Calculated properties

At the PBEsol level, the (0001) surface of Mg4PdZn2 (R-3m) (21.6 Å film) shows a work function of 3.41 eV. According to PBEsol, the (1 0 0) Ti4CoCu3 surface (I4mm, tetragonal) (10.7 Å thick layer) has a work function of 4.31 eV. At the PBEsol level, the (1 1 0) Pt2Ni3 surface (I4/mmm, tetragonal) (7.6 Å thick layer) shows a work function of 5.36 eV. At the HSE12s+SOC level, the (0 1 0) NbW2Mo3 surface (Cmmm, orthorhombic) (9.5 Å thick layer) shows a work function of 3.76 eV.